When InAlGa10P10As2 (P1) is calculated with SevenNet-l3i5+D3(BJ) (machine-learned potential), the bulk modulus K is 69 GPa.

When Sc3La (Pm-3m) is calculated with MACE-MPA-0 (machine-learned potential), the bulk modulus K is 47 GPa.

We ran PET-OMat-S (machine-learned potential) on InB2Al3P6 (Cm) and found that its bulk modulus K is 92 GPa.

We ran GFN1-xTB (tight binding) on AlGa2In2As4P (Cm) and found that its bulk modulus K is 65 GPa.

We ran PET-MAD-S 1.6+D3(BJ) (machine-learned potential) on BiSbSeTe2 (R3m) and found that its bulk modulus K is 32 GPa.

We ran MACE-MPA-0 (machine-learned potential) on W2Si3Ge (Amm2) and found that its bulk modulus K is 271 GPa.

When Zr3HfN4 (Pm-3m) is calculated with r2SCAN, the bulk modulus K is 271 GPa.

When BaSrTiSnO6 (I-4) is calculated with rigid-ion Morse (force field) (remark: doubtful), the bulk modulus K is 160 GPa.

We ran PBE+D3(BJ) on Hf2PS2Cl (Pm) and found that its bulk modulus K is 35 GPa.

When SnGeO2 (P4mm) is calculated with rVV10, the bulk modulus K is 43 GPa.

When Bi2Sb2Se3Te3 (C2/m) is calculated with PET-MAD-S 1.6+D3(BJ) (machine-learned potential), the bulk modulus K is 33 GPa.

When GeC3 (P-4m2) is calculated with PET-OMat-S (machine-learned potential), the bulk modulus K is 248 GPa.

When Sn2Ge2SeTe3 (Cm) is calculated with PBE, the bulk modulus K is 30 GPa.

When Al6In2As5N3 (Pm) is calculated with PET-MAD-S 1.6 (machine-learned potential), the bulk modulus K is 93 GPa.

We ran PBEsol on InAlCO (P3m1) and found that its bulk modulus K is 116 GPa.

When Al4P2NAs (Pm) is calculated with PET-OMat-S (machine-learned potential), the bulk modulus K is 86 GPa.